First-principles data

Compound  Space group  Functional  Result
tetragonal LiCo2FeO4  I-42m  DFT-r2SCAN  heat of formation -1.5 eV/atom
Na2CuAs  Cmcm  r²SCAN+rVV10  mass density 3.76 g/cc; energy relative to competing phases -28 meV atom⁻¹; energy of cohesion 2.81 eV/atom